Calculated properties

At the r2SCAN level, Pt3Ga7 [Im-3m] shows a highest phonon frequency ω_max of 253 cm⁻¹, an average phonon frequency ⟨ω⟩ of 134 cm⁻¹, a Debye temperature from the first moment of the phonon density of states of 258 K, a largest gap in the phonon spectrum of 0 cm⁻¹, a ZPE of 25.0 meV per atom and a cV(298 K) of 0.223 J/(g K). At the r²SCAN+U level, Ca2AlCrO5 [Ima2, orthorhombic] shows an enthalpy of formation of -3.1 eV per atom. At the r2SCAN level, Ba3Te2O9 [R-3c] (at 300 K) shows a κL of 1.0 W/(m·K), a lattice thermal conductivity κ_pure of isotopically pure material of 1.0 W/(m·K), a lattice thermal conductivity κL for 100 nm grains of 0.97 W/(m·K), a thermal diffusivity due to phonons of 0.47 mm²/s, a volumetric heat capacity at constant volume of 2.15 MJ/(m³ K) and an anharmonic phonon linewidth as a percentage of phonon frequency (weighted by heat capacity) of 4.1. At the r²SCAN+SOC level, hole-type charge carriers in LiSO3F [C2/m, monoclinic] (remark: The holes are so heavy that they may hop rather than move in bands, which the calculation assumes) shows a thermoelectric power at 900 K and a carrier density of 1e+18 cm⁻³ of 842 μV/K, a thermoelectric power at 900 K and a carrier density of 1e+19 cm⁻³ of 644 μV/K, a thermoelectric power at 900 K and a carrier density of 1e+20 cm⁻³ of 445 μV/K and a thermoelectric power at 900 K and a carrier density of 1e+21 cm⁻³ of 246 μV/K.